{"compound": "Ga₂AlAs₂Bi", "space_group": "P3m1, #156", "method": "LDA", "calculated E_g [eV]": 0.00}